Computed values

LiAu2In in Fm-3m by r2SCAN, for the best-conducting or the mean polarisation -> lowest plasmon energy ħω_p (highest-conductivity or averaged polarization) 7.99 eV
Al2Li3 in R-3m by r2SCAN -> intrinsic (phonon-limited) resistivity along the easy transport direction at room temperature 9.79 μΩ·cm, resistivity anisotropy ρ_max/ρ_min 1.26, phonon-limited resistivity at 77 K from the Ziman formula (r2SCAN) 1.03 μΩ·cm, phonon-limited (1/ρ)(dρ/dT) at room temperature from r2SCAN 0.405 % per K, Drude momentum relaxation time at room temperature calculated with r²SCAN 16.3 fs, plasma energy ħω_p (r2SCAN) 5.35 eV
Ca6La6O3(BO3)8 in P-62m by r2SCAN -> ρ 4.56 g/cm^3, decomposition energy ΔEd (compound minus competing phases) 46 meV per atom, atomisation energy per atom 6.70 eV/atom
CuSrSi3 in I4mm by r2SCAN -> V/N 17.9 Å³/atom